DFT results

Sc3Al2N4 (scandium aluminum nitride) (P3m1) by r2SCAN -> density 3.80 g/cm³, energy above competing phases 153 meV/atom, cohesive energy 5.95 eV/atom, states at Fermi level 0.16 per eV per atom